Computed values

## Cr1 F1 O1 (#63)
DFT-HSE06 results
calculated Eg (monolayer): 4.11 eV

## Ag2 F6 Hf1 (#189), S(F) center, site 3g at 0.66 0 0.5
r²SCAN with HSE06 band edges results
remark: further charges may be stable
emission linewidth at room temperature for hole capture by the -1 charge state: 0.48 eV

## Mg7 Ni1 O8 (100) surface (#123), Mg4O4-terminated, with Mg3NiO4 beneath, from the bulk band edges
DFT-HSE06 results
electron affinity (EA): 0.3 eV

## polar orthorhombic HfO2 (#29), F(O)-Y(Hf)
DFT-r2SCAN results
metastable charge-state transition level (0/−1) referenced to the VBM: 4.91 eV

## Hf1 Sb1 (110) surface (#198), Sb-terminated, with Hf1 Sb1 beneath
DFT-r2SCAN results
mean of the two principal surface stresses (tension positive): 2.3 N/m

## Cu1 S7 Si1 Y3 (#173), Cu(Y) center
DD-RSH-CAM results
remark: further charges may be stable
charge-state transition level (−1/−2) referenced to the VBM: 2.08 eV
charge-state transition level (−1/−2) under the CBM: 1.04 eV

## Ag1 Cu1 Ga1 In1 Te4 (110) surface (#82), Te-terminated, with AgGa beneath and, on the other side, CuInTe2-terminated, with Te beneath
r²SCAN+rVV10 results
average surface energy: 0.44 J/m²
isotropic part of the mean tensile surface stress: 0.5 N/m

## O4 Se1 Te1 (#9), v(O) center, site 4a at 0.5 0.25 0.82
DD-RSH-CAM results
charge-state transition level (−1/−2) referenced to the VBM: 4.26 eV
charge-state transition level (−1/−2) under the CBM: 0.98 eV

## O3 Y2, H diffusing interstitially, bixbyite, q = +1
DFT-r2SCAN results
remark: this method missed its lab check
migration energy for three-dimensional diffusion: 0.93 eV

## Au1 Ni4 Yb1 (100) surface (#216), terminated by 2 Ni, with Yb beneath
DFT-r2SCAN results
WF: 4.3 eV

## 10H-ZnS
DFT-r2SCAN results
energy above hull (E_hull): 0.0 meV atom⁻¹
E_coh: 3.19 eV per atom
ρ: 4.13 g cm⁻³
expt.: ZnS (phase not stated): cohesive energy = 145 kcal/mol (thermochemical cycle), density = 4.05 g/cm³

## Ca6 Ga1 N5 (#193), v(Ca) center
DFT-HSE06 results
remark: further charges may be stable
charge-state transition level (+4/+3) referenced to the VBM: 0.16 eV
charge-state transition level (+4/+3) under the CBM: 1.47 eV
charge-state transition level (+3/+2) referenced to the VBM: 0.58 eV
charge-state transition level (+3/+2) under the CBM: 1.05 eV
charge-state transition level (+2/−2) referenced to the VBM: 1.29 eV
charge-state transition level (+2/−2) under the CBM: 0.34 eV

## Bi1 In1 S2 (#156)
r²SCAN+rVV10 results
mean atomic volume: 29 Å3/atom

## KScGe2Br8 (P-1)
r²SCAN+rVV10 results
shortest Ge–Br bond length: 2.45 Å
shortest Sc–Br bond length: 2.58 Å
shortest K–Br bond length: 3.19 Å

## Cu1 Ga1 Mg2 S4 (#121), Li(Mg) center
r²SCAN with HSE06 band edges results
remark: further charges may be stable
charge-state transition level (0/−1) referenced to the VBM: 0.73 eV
charge-state transition level (0/−1) under the CBM: 2.23 eV

## C1 Ga2 Mo2 (#194), dilute O(C) center
DFT-r2SCAN results
remark: with a chemical potential of -0.13 eV for the replaced atom
E_sol relative to the pure solute element: -0.18 eV

## half-Heusler HfPdSn (100) surface, Pd-terminated, with HfSn beneath, from the bulk band edges
DFT-r2SCAN results
ionisation energy: 4.2 eV

## Ba1 Ru1 Si1 (#63)
r²SCAN+rVV10 results
vertical distance between the top and bottom atoms of a layer: 5.14 Å
interlayer d-spacing of the bulk: 9.54 Å
closest interlayer contact distance: 4.77 Å

## Ag2 In1 S4 Sn1 (010) surface (#31), terminated by 2 S, with 2 Ag beneath
r²SCAN+rVV10 results
specific surface energy: 0.3 J/m²

## Hf2Zr2C3 (C2/m), (001) surface, ending in Zr over C
DFT-r2SCAN results
mean of the two principal surface stresses (tension positive): 1.7 N/m

## V0.5W0.5B (#63), randomly mixed alloy
DFT-r2SCAN results
energy of mixing: -43.3 meV atom⁻¹
symmetric Margules parameter W: -0.346 eV per shared site
ρ: 10.98 g cm⁻³
V/V_Vegard − 1: 0.5 %

## Ba1 Cu1 P3 Si2 (#11)
DFT-r2SCAN results
ΔEf: -0.6 eV per atom

## CoRu (Pmma), (100) surface, ending in CoRu over CoRu
DFT-r2SCAN results
Co surface-atom displacement along the outward normal, referenced to the slab center: -0.05 Å
Ru surface-atom displacement along the outward normal, referenced to the slab center: -0.04 Å

## ordered CdGeAs1.5P0.5 (#5), O(As) center, site 4c at 0.25 0.26 0.72
r²SCAN+rVV10 with HSE06 band edges results
remark: further charges may be stable
ZPL energy for hole capture by the 0 charge state: 0.42 eV
Franck–Condon shift for hole capture at charge 0: 0.43 eV
average phonon energy for hole capture in charge state 0: 13 meV
lower bound on the electron–phonon coupling strength (Huang–Rhys S) for hole capture at defect charge 0: 33.5
classical barrier ΔEb for non-radiative hole capture in the 0 charge state: 0.00 eV